First-principles data

We ran PBE on a (10-11) slab of trigonal tellurium (t_film = 9.5 Å) and found that its average nearest-neighbor distance is 2.884 Å, its z_max − z_min of the slab's atomic positions is 6.231 Å and its minimum nearest-neighbour distance is 2.860 Å. We ran PBE on a (101) slab of tetragonal SrNi2As2 [I4/mmm, tetragonal] (t_film = 3.9 Å) and found that its average nearest-neighbor distance is 2.436 Å, its z_max − z_min of the slab's atomic positions is 2.905 Å and its minimum nearest-neighbour distance is 2.298 Å. We ran PBEsol on a (110) slab of tetragonal Fe2CoPd [P4/mmm, tetragonal] (t_film = 7.6 Å) and found that its average nearest-neighbor distance is 2.424 Å, its z_max − z_min of the slab's atomic positions is 5.790 Å and its minimum nearest-neighbour distance is 2.342 Å. When a (11-20) slab of trigonal FeCoNi [P3m1, trigonal] (t_film = 5.0 Å) is calculated with PBE, the average nearest-neighbor distance is 2.399 Å, the z_max − z_min of the slab's atomic positions is 3.733 Å and the minimum nearest-neighbour distance is 2.377 Å. We ran PBEsol on a (001) slab of MnP-type iridium monosilicide [Pnma, orthorhombic] (t_film = 9.4 Å) and found that its average nearest-neighbor distance is 2.385 Å, its z_max − z_min of the slab's atomic positions is 8.258 Å and its minimum nearest-neighbour distance is 2.373 Å. We ran PBEsol on a (110) slab of orthorhombic IrNiSi2 [Pmm2, orthorhombic] (t_film = 8.9 Å) and found that its average nearest-neighbor distance is 2.327 Å, its z_max − z_min of the slab's atomic positions is 6.999 Å and its minimum nearest-neighbour distance is 2.281 Å. We ran PBE on a (11-20) slab of rhombohedral ScNbC2 [R-3m, rhombohedral] (t_film = 4.8 Å) and found that its average nearest-neighbor distance is 2.174 Å, its z_max − z_min of the slab's atomic positions is 3.161 Å and its minimum nearest-neighbour distance is 2.130 Å. We ran PBE on a (11-20) slab of trigonal Rb2PdC2 [P-3m1, trigonal] (t_film = 10.9 Å) and found that its average nearest-neighbor distance is 2.104 Å, its z_max − z_min of the slab's atomic positions is 8.357 Å and its minimum nearest-neighbour distance is 1.271 Å.